| Compound | Symmetry | System | Theory | Result |
|---|---|---|---|---|
| ilmenite-type MgSnO3 | - | tin-site antimony (Sb(Sn)) | the study of a defect (r2SCAN, against HSE06's band edges, with one trapped carrier's self-interaction removed) | defect formation energy at mid-gap under the most favorable growth conditions -0.97 eV |
| Al2 Ge1 Te1 | I-42d, no. 122 | aluminum-site magnesium (Mg(Al)) | the study of a defect (r2SCAN, against HSE06's band edges, with one trapped carrier's self-interaction removed) | defect formation energy at mid-gap under the most favorable growth conditions 1.10 eV |
| KBa2As5 | Cmc21 | interstitial H | the study of a defect (r2SCAN+rVV10, against HSE06's band edges) | defect formation energy at mid-gap under the most favorable growth conditions 1.22 eV |
| MgB7 | Imma | interstitial Cl | the study of a defect (r2SCAN, against HSE06's band edges) | defect formation energy at mid-gap under the most favorable growth conditions 5.16 eV; midgap interstitial formation energy E_form relative to the elemental phase 2.51 eV |
| As4 Cd2 Ge1 | Pnma, no. 62 | selenium interstitial (Se(i)) | the study of a defect (r2SCAN, against HSE06's band edges) | defect formation energy at mid-gap under the most favorable growth conditions 2.63 eV; midgap interstitial formation energy E_form relative to the elemental phase 1.51 eV |
| In4SnSe4 (indium tin selenide) | Pa-3, no. 205 | copper interstitial (Cu(i)) | the study of a defect (r2SCAN, against HSE06's band edges) | defect formation energy at mid-gap under the most favorable growth conditions 0.78 eV; midgap interstitial formation energy E_form relative to the elemental phase 0.78 eV |
| BaIn2Se4 (barium indium selenide) | Fddd, no. 70 | indium-site titanium (Ti(In)) | the study of a defect (r2SCAN+rVV10, against HSE06's band edges) | defect formation energy at mid-gap under the most favorable growth conditions 0.42 eV |
| Zn2Ti3O8 (zinc titanium oxide) | P63mc, no. 186 | beryllium interstitial (Be(i)) | the study of a defect (r2SCAN, against HSE06's band edges, with one trapped carrier's self-interaction removed) | defect formation energy at mid-gap under the most favorable growth conditions -2.26 eV; midgap interstitial formation energy E_form relative to the elemental phase -4.92 eV |
| Ga2Se5 (gallium selenide) | C2/m, no. 12 | nickel interstitial (Ni(i)) | the study of a defect (r2SCAN+rVV10, against HSE06's band edges) | defect formation energy at mid-gap under the most favorable growth conditions 1.66 eV; midgap interstitial formation energy E_form relative to the elemental phase 0.62 eV |
| MgTa2N3 (magnesium tantalum nitride) | P63/mcm, no. 193 | fluorine interstitial (F(i)) | the study of a defect (r2SCAN, against HSE06's band edges) | defect formation energy at mid-gap under the most favorable growth conditions 6.17 eV; midgap interstitial formation energy E_form relative to the elemental phase 1.39 eV |
| Cu2HgIn2S5 (copper mercury indium sulfide) | Cm, no. 8 | mercury-site rhodium (Rh(Hg)) | the study of a defect (r2SCAN, against HSE06's band edges) | defect formation energy at mid-gap under the most favorable growth conditions 1.64 eV |
| ordered Mg0.25Zn0.75Se | I-42m, no. 121 | selenium-site antimony (Sb(Se)) | the study of a defect (r2SCAN, against HSE06's band edges) | defect formation energy at mid-gap under the most favorable growth conditions 1.38 eV |